* rhombohedral Fe12As5 (R32, No. 155): the RPA on formation and cohesion (on r2SCAN's orbitals) RPA cohesive energy 3.90 eV per atom